When neutral S_Se (site 1 of 2) in ordered ZnSe0.5S0.5 [P3m1] (32-atom supercell) is calculated with r2SCAN+D3(BJ)-ATM, the computed widest band gap in the vicinity of the Fermi level is 2.085 eV and the computed E_gap (HOMO-LUMO) is 2.085 eV. When the (001) surface of rock-salt ScSb [Fm-3m] (11.8 Å film) is calculated with RPBE, the density of electronic states g(E) within roughly 0.2 eV on either side of the Fermi level is 0.169 states/eV per atom.